Computed values

Within r2SCAN+rVV10, the etch step (*Si)3SiCl + H2O(g) → (*Si)2SiCl(OH) + *SiH (H2O breaking the Si-Si back bond) on Cl-Si(111) surface with each top Si atom singly terminated (cell area 1.15 nm²) is found to have a newly formed Si–O bond distance in the product state of 1.66 angstrom and a newly formed Si–H bond distance in the product state of 1.51 angstrom.